Q: What does HSE03 give for AlScN2 [P4/nmm, tetragonal] ((001) biaxial strain, ε = +2.4%)?
A: The theoretical smallest direct gap is 1.057 eV.

Task: estimate the LDA result for GeSiC2 [P-4m2].
Answer: theoretical smallest direct gap 1.817 eV

Q: What does GW (G0W0 from PBEsol) give for 2H-MoSSe [P63mc, hexagonal] ((0001) biaxial strain, ε = +2%)?
A: The theoretical smallest direct gap is 1.802 eV.

Task: estimate the LDA result for KLiSe [P4/nmm] (+0.75% biaxial strain in the (110) plane).
Answer: theoretical smallest direct gap 2.365 eV

Q: What does HSE06 give for CuBa2O2Br [R-3m, rhombohedral]?
A: The theoretical smallest direct gap is 3.872 eV.

Task: estimate the PBE result for GaYN2 [P3m1, trigonal].
Answer: theoretical smallest direct gap 1.025 eV

Task: estimate the HSE06 result for hexagonal-diamond germanium [P63/mmc, hexagonal].
Answer: theoretical smallest direct gap 0.304 eV

Q: What does PBEsol give for famatinite-type Ga3InP4 [I-42m, tetragonal] (fixed InAl3P4 cell)?
A: The theoretical smallest direct gap is 1.259 eV.